{"compound": "Ge6AsNO8F6", "space_group": "R3", "method": "LDA", "remark": "doubtful: it includes the strain energy of another functional's geometry", "mixing energy relative to Ge3NO4F3 and Ge3AsO4F3 in the R3 structure [meV atom⁻¹]": -12.45}